Within DFT-PBE, Pt-site Ga (site 1 of 3) in NiPt3Si4 in Pm (8.33% Ga) is found to have an a-axis length of 5.517 Å, a unit-cell parameter b of 3.596 Å, a unit-cell edge length c of 5.925 Å, an average nearest-neighbor distance at the 10-coordinate dopant site of 2.670 Å and an atomic volume change ΔΩ/Ω0 of 0.687 %.
Si substituting for Al (next to 6 Al and 6 Ti) in TiAl2 in I41/amd (1 in 16) was studied in DFT (LDA), where its a-axis length equals 3.884 Å, its unit-cell edge length c equals 23.91 Å, its average nearest-neighbor distance at the 12-coordinate dopant site equals 2.779 Å and its atomic volume change ΔΩ/Ω0 equals -0.943 %.